| Formula | Symmetry | System | Functional | Result |
|---|---|---|---|---|
| KCuTe | P63/mmc | - | r²SCAN+rVV10 | magnetization M 0.00 μ_B/atom |
| Li2Cd3SiTe3S3 | P1 | - | DFT-r2SCAN | G 17 GPa; Young's modulus (Y) 44 GPa |
| CuScGe | P-62m, no. 189 | spin-orbit: if heavy | linear response in r²SCAN | r2SCAN e-ph coupling parameter λ (incl. SOC correction, if any) 0.11 |
| Li3O2 | P63/mmc | element: O | harmonic phonons (r²SCAN, with PBEsol's Born charges) | min ω_opt(Γ) (r2SCAN, < 0 if imaginary) 65 cm-1; largest vibrational wavenumber at the Brillouin-zone centre (r2SCAN, LO shift omitted) 576 cm-1; lowest wavenumber of the cell-doubling phonons calculated with r2SCAN (negative if imaginary) 45 cm-1; highest lattice vibrational frequency from the r2SCAN meta-GGA 680 cm-1; average phonon frequency ⟨ω⟩ calculated with r2SCAN 390 cm-1; r2SCAN first phonon gap ω_top/ω_bottom (no gap = 1) 1 |
| La2C2N | I41/amd, no. 141 | - | DFT-r2SCAN | theoretical energy band gap 0.00 eV |
| Mg3Sb2 | I-42d, no. 122 | temperature: 300 | derived from AMSET without the carriers' screening of phonons (r²SCAN's bands fitted to HSE06's, with spin-orbit coupling), and from the phonons' Boltzmann equation (r²SCAN) | ZT_max (p-type, T = 900 K, κph scaled from 300 K) 0.66 |
| Zn3TeO6 | Ia-3, no. 206 | - | DFT-r2SCAN | bulk modulus B0 158 GPa |
| CuPt3BS5 | P2221 | temperature: 300 | DFT-r2SCAN | LTC in the direction of easiest heat flow at room temperature from the phonon Boltzmann equation at the r2SCAN level 23.37 W/mK; isotropic average of the lattice thermal conductivity tensor at room temperature without isotopic disorder (phonon Boltzmann equation, r2SCAN meta-GGA) 19.20 W/mK; fractional four-phonon contribution to the inverse lifetime of heat-carrying phonons at room temperature from Boltzmann transport theory at the r2SCAN level 7.1 %; phonon mean-free-path at a normalised accumulated thermal conductivity of 0.5 at room temperature (Peierls–Boltzmann equation, r²SCAN) 160.7 nm; lattice thermal conductivity along the a axis at room temperature from the Boltzmann transport equation with r2SCAN 23.37 W/mK; lattice thermal conductivity along the b axis at room temperature (BTE, r2SCAN) 9.01 W/mK |
| V2TiO7 | C2, no. 5 | - | r²SCAN+U | bulk modulus B0 53 GPa |
| LuSi3O | P-3m1, no. 164 | temperature: 300 | r²SCAN+rVV10 | LTC in the direction of easiest heat flow at room temperature from the phonon Boltzmann equation at the r2SCAN level 21.54 W/mK; isotropic average of the lattice thermal conductivity tensor at room temperature without isotopic disorder (phonon Boltzmann equation, r2SCAN meta-GGA) 16.32 W/mK; fractional four-phonon contribution to the inverse lifetime of heat-carrying phonons at room temperature from Boltzmann transport theory at the r2SCAN level 4.6 %; phonon mean-free-path at a normalised accumulated thermal conductivity of 0.5 at room temperature (Peierls–Boltzmann equation, r²SCAN) 41.6 nm; lattice thermal conductivity along the a axis at room temperature from the Boltzmann transport equation with r2SCAN 21.54 W/mK; lattice thermal conductivity along the b axis at room temperature (BTE, r2SCAN) 21.54 W/mK |
| ZrDy14CaSe6S18 | C2, no. 5 | - | DFT-r2SCAN | volumetric mass density 5.38 g/cm3; energy relative to competing phases 46 meV per atom |
| PdFeP | P-62m, no. 189 | - | DFT-r2SCAN | magnetization M 0.35 μ_B/atom |